According to SOGGA, PdNi6Ag3Sn2 (P-3m1, no. 164) has a DOS within ~0.4 eV of E_F of 0.824 states/eV per atom.